Calculated properties

Ir2Ni2S5 in P6_3/mmc
functional: r2SCAN+rVV10
V/N: 15.6 Å³/atom

V3Co3GaGe2 in P-62m, (21-31) surface
functional: r2SCAN meta-GGA
surface energy γ: 2.04 J m-2

OsTi2O6 in P2_1/c
functional: r2SCAN+U
bulk elastic modulus: 245 GPa

TcMnO3 in R3c, (11-20) slab
functional: r2SCAN+U
ionization potential: 5.07 eV

Tl2O (dithallium oxide) in P-3m1, (0001) slab
functional: r2SCAN+rVV10
ionization potential: 4.99 eV

NiOs2O6 in R3
functional: r2SCAN+U
largest atom-resolved magnetic moment: 1.62 μB
saturation magnetisation μ_0M_s: 0.23 T

Be2VMg in Pmm2
functional: r2SCAN meta-GGA
largest atom-resolved magnetic moment: 1.92 μB
saturation magnetisation μ_0M_s: 0.00 T
absolute value of the spin polarization at EF: 0.00 %

Fe3ZrScGe in P6_3mc, (10-11) slab
functional: r2SCAN meta-GGA
surface energy γ: 2.08 J m-2

Tc2Fe2Mn2O9 in P-3c1
functional: r2SCAN meta-GGA
formation energy per atom: -1.74 eV/atom

alpha-dimanganese silicate
functional: r2SCAN meta-GGA
modulus of rigidity (G): 51 GPa
Young's modulus: 135 GPa
experimental value: shear modulus = 54.6 GPa (olivine, single crystal, 298 K, Hill average of single-crystal constants, resonance)

InGaSeS in R3m, light: sun, lifetime: 1, gap: HSE06, bands: semilocal
functional: a photovoltaic cell's simulation (drift-diffusion, with HSE06's gap and AMSET on r2SCAN's bands)
solar cell efficiency: 16.5 %
open-circuit voltage (VOC) in sunlight: 0.98 V
short-circuit current per unit incident power under solar illumination: 216 mA/W
fill factor under solar illumination: 78 %

GaMn2N in P6_3/mmc
functional: DFT (PBEsol)
largest atom-resolved magnetic moment: 1.43 μB
saturation magnetisation μ_0M_s: 0.00 T
energy of the lowest non-ferromagnetic order relative to the ferromagnetic state: -50 meV per magnetic atom